{"formula": "Si2CGe", "sg": "P-4m2", "case": "neutral C-on-Ge antisite defect, 32-atom host supercell, chemical potentials taken from the elemental phases", "xc": "PBE+D3(BJ)", "remark": "doubtful: it includes the strain energy of another functional's geometry", "formation energy E_f [eV]": -0.89}
{"formula": "GaIn2Sb3", "sg": "P3m1", "case": "neutral In vacancy (site 1 of 2), 24-atom host supercell, chemical potentials taken from the elemental phases", "xc": "SevenNet-l3i5 (machine-learned potential)", "formation energy E_f [eV]": 1.17}
{"formula": "MnLaSi2", "sg": "Cmcm", "case": "neutral Si vacancy (3-fold site), 32-atom host supercell, chemical potentials taken from the elemental phases", "xc": "vdW-DF", "remark": "doubtful: it includes the strain energy of another functional's geometry", "formation energy E_f [eV]": 0.48}
{"formula": "AlInO3", "sg": "P6_3/mmc", "case": "neutral Al vacancy, 30-atom host supercell, chemical potentials taken from the elemental phases", "xc": "MACE-MPA-0 (machine-learned potential)", "formation energy E_f [eV]": 11.17}
{"formula": "SnTaSe4", "sg": "P-3m1", "case": "neutral Cu interstitial defect, 24-atom host supercell, chemical potentials taken from the elemental phases", "xc": "PBE+D3(BJ)", "formation energy E_f [eV]": 0.48}
{"formula": "AlFeCo2", "sg": "Fm-3m", "case": "neutral Fe-on-Al antisite defect, 32-atom host supercell, chemical potentials taken from the elemental phases", "xc": "PBEsol", "formation energy E_f [eV]": 1.37}
{"formula": "NbFeSb", "sg": "F-43m", "case": "neutral Fe vacancy, 24-atom cell, from the pure elements", "xc": "PW91", "remark": "doubtful: it includes the strain energy of another functional's geometry", "formation energy E_f [eV]": 2.67}
{"formula": "HfSiS", "sg": "P4/nmm", "case": "neutral S vacancy, -1% biaxial (001) strain, 24-atom supercell, elemental reference states", "xc": "r2SCAN", "remark": "doubtful: it includes the strain energy of another functional's geometry", "formation energy E_f [eV]": 3.66}
{"formula": "NiPt3GeSi3", "sg": "Pm", "case": "neutral Si-on-Ge antisite defect, 32-atom host supercell, chemical potentials taken from the elemental phases", "xc": "vdW-DF-cx", "remark": "doubtful: it includes the strain energy of another functional's geometry", "formation energy E_f [eV]": -0.50}
{"formula": "Sb4SSe3I4", "sg": "Pm", "case": "neutral Se-on-I antisite defect (site 3 of 4), 24-atom host supercell, chemical potentials taken from the elemental phases", "xc": "PBE+D3(BJ)", "formation energy E_f [eV]": 1.67}
{"formula": "ordered Si0.5Ge0.5", "sg": "Cmc2_1", "case": "neutral Ge-on-Si antisite defect, +2.4% biaxial (10-10) strain, 32-atom supercell, Ge-rich conditions", "xc": "rSCAN", "remark": "doubtful: it includes the strain energy of another functional's geometry", "formation energy E_f [eV]": 0.02}
{"formula": "Al2In2AsSb3", "sg": "Pm", "case": "neutral Sb vacancy (site 3 of 6), 32-atom host supercell, chemical potentials taken from the elemental phases", "xc": "PBEsol", "remark": "doubtful: it includes the strain energy of another functional's geometry", "formation energy E_f [eV]": 2.35}